Computed values

Hf2Te, film with its surfaces parallel to the (100) planes, about 8 Å thick
functional: HSE06 hybrid DFT
vacuum work function: 3.98 eV

Ti3AuN2 (P63/mmc)
functional: BEEF-vdW
density of states within about 0.4 eV of the Fermi energy: 0.603 states/eV per atom

V2W5, film with its surfaces parallel to the (001) planes, about 14 Å thick ({310} on the underlying cubic axes)
functional: r2SCAN meta-GGA
vacuum work function: 3.91 eV

TiNiSi(10-10) surface (P-62m, No. 189), 5.2 Å film
functional: HSE06 hybrid DFT
vacuum work function: 3.50 eV